Crystal	Symmetry	System	Functional	Remark	Result
freestanding (011)-oriented HfO2 thin film 8 cation layers thick, cut from the ferroelectric orthorhombic Pca2_1 phase	-	polar axis c, with 1 NH3 taken up on each face per 37 Å² cell	one-shot HSE06 on r2SCAN+rVV10 orbitals and geometries	this method missed its lab check; it may have no barrier to the lower form; sensitive to the arrangement of H; only metastable; the k-mesh can miss a band edge	ionisation energy (from the bulk band edge, polarization's positive face) 6.21 eV; ionisation energy (from the bulk band edge, polarization's negative face) 8.62 eV
HfNi3	P63/mmc	r2SCAN structure	DFT-r2SCAN	-	mean Fermi velocity 4.10 ×10⁵ m/s